crystal; space group; functional; remark; enthalpy of mixing ΔH_mix from the Pmn21 end members Fe3NiP2 and Fe3NiAs2 [meV/atom]
Fe3NiAsP; #31; r²SCAN; doubtful: it includes the strain energy of another functional's geometry; 2.172